Formula, Symmetry, Functional, Result
Ge₃Pd₄PtSr₂, "P-4m2, #115", r2SCAN, states at the Fermi level per eV per atom of its element (Sr 4d) 0.42; states at the Fermi level per eV per atom of its element (Pd 4d) 0.37; states at the Fermi level per eV per atom of its element (Pt 5d) 0.69; states at the Fermi level per eV per atom of its element (Ge 4s) 0.062; states at the Fermi level per eV per atom of its element (Ge 4p) 0.64
NaEuSiO4, Pnma, HSE06, theoretical least direct gap 3.42 eV